Calculated properties

We ran DFT (PBEsol) on CuPt-ordered InSb0.5As0.5 in R3m, No. 160 (+1.2% biaxial strain in the (0001) plane) and found that its volume is 31.9 Å³/atom.
We ran PET-MAD-S 1.6 (machine-learned potential) on InAlPAs in P-4m2 and found that its volume is 24.3 Å³/atom.